Computed values

formula  space group  case  functional  result  measured
cubic perovskite barium titanium oxide  -  +1.8% shear strain between [110] and [001]  PW91  hole effective mass (harmonic mean over directions) 1.143 m₀; strain-induced change in total energy 1.679 meV/atom; shear component of the stress tensor 2.285 GPa  -
trigonal WNbSe₂Te₂  P3m1, No. 156  +2.4% uniaxial strain along [1-100]  rev-vdW-DF2  mean density of states in a window of roughly ±0.2 eV centred on EF 0.566 states/eV per atom; strain-induced change in total energy 4.907 meV/atom; σ (uniaxial, tension positive) 2.887 GPa  -
Co2FeAl  Cmmm  Cmmm order with 50% unlike pairs  MS2  total magnetic moment per atom 1.26 μ_B/atom  Co2FeAl (L2_1, Fm-3m): saturation moment per atom 1.23 μB
Li4Fe4As3Bi  P4mm  spins ferromagnetic  AM05  volume 15.0 Å³/atom  -
orthorhombic ordered Ga₀.₅Al₀.₅As  Pmn2₁, No. 31  -  MACE-MPA-0+D3(BJ) (machine-learned potential)  formation enthalpy -0.37 eV atom⁻¹  -
alpha-sodium iridate  -  -  MACE-MPA-0 (machine-learned potential)  formation enthalpy -1.34 eV atom⁻¹  -
AlBN2  P3m1  -1% biaxial strain in the (0001) plane  HSE06@PBE  calculated minimum direct band gap 6.263 eV  -
trigonal GeBi₂Sb₂Te₇  P3m1, No. 156  -  rVV10  unit-cell edge length a 4.418 angstrom; unit-cell parameter c 24.09 angstrom; mass per unit volume 6.636 g/cm³; ⟨dNN⟩ 3.095 angstrom  -
Ti3Nb2N5  R-3m  -  MACE-MPA-0 (machine-learned potential)  bulk elastic modulus 276 GPa  -
tetragonal NbHfPb₂O₆  P4/mmm, No. 123  +0.75% biaxial strain in the (100) plane  GGA-PBEsol  volume 13.7 Å³/atom  -
Hf2S3Se  P3m1  +1.5% biaxial strain in the (0001) plane  r2SCAN+rVV10  calculated VBM–CBM gap 1.04 eV  -
tetragonal ordered Cd₀.₅Hg₀.₅Se  P4̄m2, No. 115  +1% biaxial strain in the (001) plane  GGA-PBEsol  out-of-plane strain ε⊥ for the (001) orientation -1.573 %  -